derived from a search for surface states (r²SCAN+rVV10) gives ordered ZnTe₀.₈₇₅S₀.₁₂₅ (space group F4̄3m) a surface-to-bulk band gap ratio (semilocal DFT) of 100 %.